First-principles data

Compound, Space group, Method, Result
orthorhombic Rb4FrBr5, No. 71, r²SCAN+rVV10, first-neighbor distance r(Rb–Br) 3.39 Å; first-neighbor distance r(Fr–Br) 3.49 Å
hexagonal NiLa5Ge3, No. 193, r²SCAN, volume per atom 28.2 Å3/atom